Computed values

We ran vdW-DF-cx on Ag4In2Sn [R-3m] and found that its D(E) averaged from about 0.2 eV below to about 0.2 eV above EF is 0.336 states/eV per atom.
When PtPdAgIn [Pmmm] is calculated with WC, the D(E) averaged from about 0.2 eV below to about 0.2 eV above EF is 0.208 states/eV per atom.